{"compound": "hafnium cobalt zinc germanide HfCo₄Zn₂Ge", "space_group": "#123", "system": "lattice fixed to that of HfRu₄Zn₂Ge", "method": "PBEsol+SOC", "computed bandgap energy [eV]": 0.0}
{"compound": "Pb2LiCuS2F2", "space_group": "P-4m2", "method": "SevenNet-0 (machine-learned potential)", "E_f [eV per atom]": -1.3}
{"compound": "La₃AsS₃", "space_group": "#11", "system": "+1.6% [001] uniaxial strain", "method": "r2SCAN+SOC", "computed minimum direct band gap [eV]": 0.620}
{"compound": "krypton", "space_group": "#229", "method": "HSE06+D3", "effective mass of electrons [m0]": 0.53, "experiment": "Kr (solid, Fm-3m): electron mass = 0.5 m_e (from Wannier series of methyl iodide impurity, impurity absorption spectra)"}
{"compound": "CuFeBi intermetallic", "space_group": "#129", "system": "-0.8% [001] uniaxial strain", "method": "vdW-DF-C09", "electronic density of states near the Fermi level (within about 0.2 eV) [states/eV per atom]": 0.394, "near-EF spin polarization [%]": -8.10, "largest atomic spin magnetic moment [μ_B]": 2.427}
{"compound": "rubidium barium cadmium sulfide Rb₂BaCd₂S₄", "space_group": "#12", "system": "lattice fixed to that of Cs₂BaCd₂S₄", "method": "v2-sregTM", "remark": "doubtful", "hole conductivity effective mass (directional harmonic mean) [m0]": 1.338}
{"compound": "scandium copper sulfide ScCuS₂", "space_group": "#166", "method": "DFT-r2SCAN", "single-crystal elastic constant C44 [GPa]": 0.71}
{"compound": "Ti₂VMo₂ intermetallic", "space_group": "#166", "method": "PET-OMAD-S (machine-learned potential)", "single-crystal elastic constant C44 [GPa]": 47.87, "ν (Hill average)": 0.400, "isotropic aggregate VP [km/s]": 5.329, "shear sound speed (polycrystalline) [km/s]": 2.180, "Debye characteristic temperature from elastic data [K]": 298.4}
{"compound": "Heusler MnCo₂Si", "method": "DFT-PBEsol", "a [Å]": 5.560, "crystallographic density Dx [g/cm3]": 7.763, "⟨dNN⟩ [Å]": 2.408, "experiment": "a = 5.656 Å (L21 full Heusler)"}
{"compound": "Pt3Cu3Ga2", "space_group": "Pmmm", "method": "DFT-PBEsol", "mean atomic volume [Å³ per atom]": 13}
{"compound": "GeZrO3", "space_group": "R3m", "method": "GW (G0W0 from HSE06)", "computed bandgap energy [eV]": 5.4}
{"compound": "yttrium tungsten oxide YWO₄", "space_group": "#65", "system": "+1.5% (010) biaxial strain", "method": "DFT-r2SCAN", "electronic density of states near the Fermi level (within about 0.2 eV) [states/eV per atom]": 0.407, "elastic strain energy [meV atom⁻¹]": 9.041, "average in-plane stress (tensile positive) [GPa]": 7.510}
{"compound": "lead tin telluride PbSn₄Te₅", "space_group": "#12", "method": "mBJ", "remark": "doubtful", "hole conductivity effective mass (directional harmonic mean) [m0]": 0.056}
{"compound": "InAl₄BAs₆", "space_group": "#8", "method": "r2SCAN+rVV10", "computed bandgap energy [eV]": 0.5}
{"compound": "lanthanum manganese iridium arsenide La₂MnIr₃As₄", "space_group": "#115", "method": "DFT-PBEsol", "mean atomic volume [Å³ per atom]": 18}
{"compound": "MnFeSn intermetallic", "space_group": "#62", "system": "-3.6% (001) biaxial strain", "method": "DFT-r2SCAN", "total magnetic moment per atom [μB per atom]": 1.8}